{"formula": "Ti4CrAlC2", "sg": "P-6m2", "xc": "PBEsol", "volume [Å³ per atom]": 13}